Simulation summary

Formula	Symmetry	Case	Method	Theoretical smallest valence-to-conduction band gap at the same k-point [eV]
LiCd5O3F5	R3m	(0001) plane strained biaxially by -0.5%	PBE+D3(BJ)	0.886